Within ωB97X-D3(BJ), gaseous TeCl(NHtBu)⁺ (doublet, cation of: (tert-butylamido)chlorotellurium) (remark: the ion is at best metastable) is found to have a Hirshfeld charge on the Te atom of 0.65 e, a Hirshfeld charge on the Cl atom of 0.01 e, a Hirshfeld charge on the tert-butylamido ligand of 0.34 e, a Hirshfeld spin population on the Te atom of 0.54, a Hirshfeld spin population on the Cl atom of 0.05 and a Hirshfeld spin population on the tert-butylamido ligand of 0.41.